Formula; Functional; Remark; Result; experiment
Cmcm HfGe₂(001) contact to Amm2 SrNb₆O₁₆(010); r2SCAN+rVV10 with HSE06 band edges; this method failed a lab check: a barrier's change between two metals on one substrate; "n-type SBH 0.0405 eV; p-type SBH 3.10 eV"; -
Pa-3 RuSe₂(100)/F-43m InP(100); r2SCAN+rVV10 with HSE06 band edges; -; "ΔE_v (RuSe₂ relative to InP) -0.327 eV; ΔE_c (RuSe₂ relative to InP) -0.482 eV"; -
interface between Pt(111) and Ta₂O₅(111); r2SCAN+rVV10; this method failed a lab check: a work of adhesion's change between two substrates; "interface separation energy 1.02 J/m2; effective work of adhesion min(W_sep, 2γ_metal) 1.02 J/m2; contact angle θ 121 °"; -
Fd-3m Ge(111) on P63/mmc BN(0001); r2SCAN+rVV10 with HSE06 band edges; -; "ΔE_v (Ge relative to BN) 1.89 eV; ΔE_c (Ge relative to BN) -2.96 eV"; -
amorphous SiO₂/HfO₂ with a mixed-oxide dipole layer (75% Lu, 25% Ba); r2SCAN; a learned potential made the glass; "threshold-voltage change (ΔV_TH) -0.548 V; added thickness 2.62 Å; energy difference ΔE per cation relative to the parent oxide crystal -0.322 eV"; -
Be/InAlAs₂(110) metal-semiconductor junction; r2SCAN; -; interface energy per unit area 1.68 J/m2; -
P63mc PbI2(0001) [4H polytype] on Fd-3m Ge(111); r2SCAN+rVV10 with HSE06 band edges; -; "ΔE_v (PbI₂ relative to Ge) -2.14 eV; ΔE_c (PbI₂ relative to Ge) -0.614 eV"; -
HfNI/SnSe₂ heterobilayer; r2SCAN+rVV10; -; "binding energy per unit area 13.8 meV/Å^2; interface spacing 3.69 Å; interface dipole barrier -0.0629 eV"; -
P2/c InTaO4(010) on Cmcm Ca3VN3(100); r2SCAN+rVV10; -; "work of separation per unit area 1.56 J/m2; minimum distance across the interface d_min 2.17 Å; potential step due to the interface dipole 2.56 eV"; -
AgSi₃ gate on amorphous HfO₂; r2SCAN with HSE06 band edges; "a learned potential made the glass; doubtful"; p-type SBH 4.26 eV; -
R-3m Sb(0001) on Immm K2PtS2(001); r2SCAN+rVV10; -; "minimum distance across the interface d_min 3.50 Å; potential step due to the interface dipole 1.94 eV"; -
F-43m GaP(100)/F-43m ZnS(100), coincidence cell 2; r2SCAN+rVV10 with HSE06 band edges; -; "ΔE_v (GaP relative to ZnS) 0.727 eV; ΔE_c (GaP relative to ZnS) -0.464 eV"; the interface of ZnS with GaP: valence band offset 0.83 eV (GaP's edge is the higher)